Simulation summary

single gas-phase pair of neutral Ne and Sr atoms, lowest electronic state found, relative to the separate atoms by scalar-relativistic MP2 (remark: not checked against measurements) -> interaction energy (0.2 Å apart) 7321.8 eV, interaction energy (0.25 Å apart) 4612.2 eV, interaction energy (0.3 Å apart) 3024.4 eV, interaction energy (0.35 Å apart) 2060.8 eV, interaction energy (0.4 Å apart) 1458.0 eV, interaction energy (0.45 Å apart) 1067.9 eV